Rb substituting for Ba in Ba2IrO4 (I4/mmm) (1 in 10) was studied in r2SCAN+D3(BJ), where its energy of substitution equals 3.1 eV. Ir(Ag) in phi-AgIn₂ (I4/mcm) (1 in 8) was studied in hybrid DFT (HSE06), where its energy of substitution equals -0.6 eV. Ir substituting for Zn in zinc-blende ZnS (F-43m) (1 in 16) was studied in vdW-DF2, where its energy of substitution equals 3.4 eV. Ir(Pt) (11-fold site) in Pt₅SnP (P4/mmm) (1 in 20) was studied in MS-PBEl (remark: doubtful: it includes the strain energy of another functional's geometry), where its energy of substitution equals 0.2 eV. B(Ge) (site 1 of 9) in Ge₉Si₅ (Imm2) (1 in 18) was studied in DFT (r2SCAN) (remark: doubtful: it includes the strain energy of another functional's geometry), where its energy of substitution equals 1.0 eV. Within DFT (r2SCAN), C(O) in zircon (ZrSiO₄) (1 in 24) is found to have an energy of substitution of 8.8 eV. As(S) (site 1 of 2) in Cu₂CdSiS₃Se (Cm) (1 in 12) was studied in MACE-MPA-0 (machine-learned potential), where its energy of substitution equals 1.3 eV. Within DFT-LDA, P(S) (site 2 of 6) in ScAs₃S₆ (P2₁/m) (1 in 24) (remark: doubtful: it includes the strain energy of another functional's geometry) is found to have an energy of substitution of 1.9 eV. Within MS1, Te(Se) in Y₂PdSe (R3̄m) (1 in 7) (remark: doubtful: it includes the strain energy of another functional's geometry) is found to have an energy of substitution of 0.8 eV. Within hybrid DFT (HSE06), Ni substituting for Au in LaAu2ZnAl2 (C2/m) (1 in 8) is found to have an energy of substitution of 0.5 eV. Within DFT (r2SCAN), Ba(La) in La₂Pt₃Ga₄Al (P4̄m2) (1 in 8) is found to have an energy of substitution of 1.2 eV. Within AM05, Ag(Ga) in Ga₂Te₅ (I4/m) (1 in 8) (remark: doubtful: it includes the strain energy of another functional's geometry) is found to have an energy of substitution of 1.9 eV.